DFT results

DD-PBE0 on r²SCAN geometries predicts that an extra Mg atom in borosilicate glass with four B to 15 Si (charge q = +1, E$_{F}$ − E$_{VBM}$ = E$_{g}$/2, mean of the per-cell minimum-energy sites) (remark: not checked against measurements; the glass is a bond-switching model) has a solution energy relative to a free magnesium atom of -1.41 eV. DFT (PBEsol) gives an In cluster with 4 atoms on θ-TaN(0001), the next N sites being fully occupied by NH (most favorable stacked or standing-up configuration) (remark: an idealized termination) a minimum In–In distance within the cluster of 3.08 Å, a nearest-neighbour distance to surface N of 2.26 Å, a net Bader charge of the cluster of 1.85 e, a sum of the Hirshfeld spin moments of the cluster atoms of 0.0 μB and a cluster–substrate binding energy excluding the relaxation of the detached cluster (positive = bound) of 2.38 eV. rev-vdW-DF2 predicts that the formation of Al(CH$_{3}$CH(CH$_{2}$)CH$_{3}$)2Cl* and NiCl* from Al(CH$_{3}$CH(CH$_{2}$)CH$_{3}$)2* and NiCl$_{2}$* on the Al termination of NiAl(100) (remark: this method puts whole depositions too far uphill) has a reaction energy E$_{rxn}$, non-interacting separate adsorbates of 0.07 eV. r²SCAN molecular dynamics predicts that one impact of a neutral 25 eV He atom on bare W(100) (incident along the normal, on a line that passes 1.45 Å from W at the top and 1.35 Å from W 1.5 Å below the top, slab at 0 K, depths below the host's highest atom, negative above it) (remark: the total energy wasn't well conserved; one trajectory, not a mean) has an instantaneous projectile kinetic energy (t = 409.5 fs) of 0.60 eV.